Ti2TaS2Se4 (P3m1, no. 156) was studied in OFR2, where its average DOS within approximately ±0.2 eV of the Fermi level equals 0.358 states/eV per atom.

SrRh2O6 (P-31m, no. 162) was studied in SCAN (remark: doubtful: the average over energy may be far from the value at the Fermi level itself, and can even change the other way), where its average DOS within approximately ±0.2 eV of the Fermi level equals 0.481 states/eV per atom.

W2Mo (Cmcm) was studied in r²SCAN+SOC, where its average DOS within approximately ±0.2 eV of the Fermi level equals 0.431 states/eV per atom.

Within BLYP, W2Ru7Ni (P3m1, no. 156) is found to have an average DOS within approximately ±0.2 eV of the Fermi level of 0.924 states/eV per atom.

Hf4Mo3 (R-3m, no. 166) was studied in r²SCAN, where its average DOS within approximately ±0.2 eV of the Fermi level equals 1.148 states/eV per atom, its modulus of rigidity (Hill average) equals 32.63 GPa, its aggregate Young's modulus Y (VRH) equals 91.03 GPa, its elastic constant C11 equals 206.7 GPa, its elastic constant C12 equals 166.0 GPa and its elastic constant C13 equals 109.4 GPa.

Within r²SCAN, SrCa3Cu4 (P3m1, no. 156) (uniaxial strain ∥ [1-100]: -1%) is found to have an average DOS within approximately ±0.2 eV of the Fermi level of 0.522 states/eV per atom, an elastic strain energy of 0.522 meV atom⁻¹ and a uniaxial tensile stress (negative in compression) of -0.541 GPa.

Within HSE06, TaTiMoPd (P4mm, no. 99) (+4.5% [100]/[001] shear strain) is found to have an average DOS within approximately ±0.2 eV of the Fermi level of 0.476 states/eV per atom and a mean magnitude of the group velocity on the Fermi surface of 4.949 10⁵ m/s.

Within LDA, hcp Al (P63/mmc) is found to have an average DOS within approximately ±0.2 eV of the Fermi level of 0.419 states/eV per atom and a mean magnitude of the group velocity on the Fermi surface of 14.67 10⁵ m/s.